zinc silicon arsenide (P-4m2); r²SCAN; volume 21.4 Å³ per atom
Cs2AgPtCl6 (P4/mmm); r²SCAN+rVV10; density 4.87 g/cm³; energy above competing phases 4 meV/atom; cohesive energy 3.31 eV/atom
chalcopyrite CuAlS2 (I-42d); HSE06; theoretical band gap 3.15 eV [lab value: band gap 3.5 eV (chalcopyrite, 298 K)]
rhodium oxyhydroxide (Pmn21); optB86b-vdW; density 6.83 g/cm³; energy above competing phases -45 meV/atom
half-Heusler lithium zinc phosphide; HSEsol; energy of formation -0.64 eV per atom
Fe5Pt3N (I-4m2); r²SCAN; energy of formation -0.24 eV per atom
SrCrF4 (I4/mcm); r²SCAN+U fit to orders; magnon bandwidth by the fit to orders 2 meV; Curie-Weiss temperature by the fit to orders 8 K; spin-wave stiffness by the fit to orders 2 meV Å²
(001) Zr2CuSb3 surface (P-4m2); r²SCAN; work function 4.66 eV